DFT results

crystal, system, method, remark, shortest edge of the pseudocubic cell [Å], middle edge of the pseudocubic cell [Å], longest edge of the pseudocubic cell [Å]
"monoclinic ZrO2, space group P21/c, with Mg on 3.12% and Ta on 6.25% of cation sites", "stress-free, one quasi-random Zr29Ta2MgO64 cell", LDA, not checked against measurements, 5.069, 5.165, 5.231
"tetragonal Hf0.5Zr0.5O2 (P42/nmc) doped with carbon on 3.12% of the anion sites, charge-balanced by oxygen vacancies on 3.12% of the O sites", "stress-free, one quasi-random Hf16Zr16C2O60 cell", r²SCAN+rVV10, not checked against measurements, 5.081, 5.085, 5.142
Pca2₁ ZrO2 with an uncompensated oxygen-vacancy concentration of 1.56% of the O sublattice, "clamped to the polar phase's (111) plane at +2% biaxial strain, in its own lowest orientation, Zr32O63 cell", r2SCAN, not checked against measurements, 5.116, 5.122, 5.330
"La:ZrO2 in the antipolar Pbca phase, 6.25 cation% La, with compensating V_O on 1.56% of O sites", "clamped to the polar phase's (111) plane at +1% biaxial strain, in its own lowest orientation, one quasi-random Zr30La2O63 cell", r²SCAN+rVV10, not checked against measurements, 5.085, 5.142, 5.309
aluminum-doped tetragonal ZrO2 (space group P42/nmc) with Al on 12.5% of its cation sites and compensating vacancies on 3.12% of its O sites, "clamped to the polar phase's (111) plane at -2% biaxial strain, in its own lowest orientation, one quasi-random Zr28Al4O62 cell", r2SCAN, "not checked against measurements; the tetragonal cell is distorted, and is tetragonal only on average", 5.049, 5.085, 5.165
"monoclinic ZrO2, space group P21/c, with Ge on 6.25% and Ti on 6.25% of cation sites", "stress-free, one quasi-random Zr28Ge2Ti2O64 cell", PBEsol, not checked against measurements, 5.092, 5.143, 5.308
"(Zn, W)-codoped t-ZrO2 (P42/nmc) with dopants on 6.25% and 6.25% of cation sites, respectively", "stress-free, one quasi-random Zr28Zn2W2O64 cell", HSE06, "not checked against measurements; the tetragonal cell is distorted, and is tetragonal only on average", 5.076, 5.078, 5.268
"aluminum and phosphorus co-doped Hf0.5Zr0.5O2, antipolar orthorhombic phase (Pbca), at 6.25% and 6.25% of cation sites, respectively", "stress-free, one quasi-random Hf14Zr14Al2P2O64 cell", LDA, not checked against measurements, 4.970, 5.024, 5.122
"La:HfO2 in the antipolar Pbca phase, 12.5 cation% La, with compensating V_O on 3.12% of O sites", "clamped to the polar phase's (001) plane at +2% biaxial strain, in its own lowest orientation, one quasi-random Hf28La4O62 cell", r2SCAN, not checked against measurements, 5.011, 5.209, 5.395
"Gd:Hf0.5Zr0.5O2 in the antipolar Pbca phase, 12.5 cation% Gd, with compensating V_O on 3.12% of O sites", "clamped to the polar phase's (111) plane at 0% biaxial strain, in its own lowest orientation, one quasi-random Hf14Zr14Gd4O62 cell", LDA, not checked against measurements, 5.034, 5.096, 5.181
"monoclinic ZrO2, space group P21/c, with Zn on 6.25% and Mo on 6.25% of cation sites", "stress-free, one quasi-random Zr28Zn2Mo2O64 cell", HSE06, not checked against measurements, 5.132, 5.172, 5.321
antipolar orthorhombic (Pbca) HfO2 with Cr on 12.5% of the cation sites and compensating vacancies on 3.12% of the O sites, "stress-free, one quasi-random Hf28Cr4O62 cell", r2SCAN, not checked against measurements, 5.004, 5.030, 5.184
antipolar orthorhombic (Pbca) Hf0.5Zr0.5O2 with Mg on 6.25% of the cation sites and compensating vacancies on 3.12% of the O sites, "clamped to the polar phase's (111) plane at -2% biaxial strain, in its own lowest orientation, one quasi-random Hf15Zr15Mg2O62 cell", PBEsol, not checked against measurements, 4.969, 5.049, 5.174
"barium and molybdenum co-doped ZrO2, antipolar orthorhombic phase (Pbca), at 6.25% and 6.25% of cation sites, respectively", "stress-free, one quasi-random Zr28Ba2Mo2O64 cell", r²SCAN+rVV10, not checked against measurements, 5.085, 5.133, 5.280
Ba-doped polar orthorhombic ZrO2 (Pca2₁) with Ba on 6.25% of cation sites and charge-compensating vacancies on 3.12% of O sites, "clamped to the polar phase's (001) plane at -2% biaxial strain, in its own lowest orientation, one quasi-random Zr30Ba2O62 cell", r2SCAN, not checked against measurements, 4.971, 5.224, 5.351